Simulation summary

When PbSn2Ge2STe4 in P1, triclinic is calculated with PBEsol0 (remark: doubtful: it includes the strain energy of another functional's geometry), the ΔH_mix relative to Sn2Ge3STe4 (Cm) and Sn2Pb3STe4 (Cm) is -1.060 meV/atom.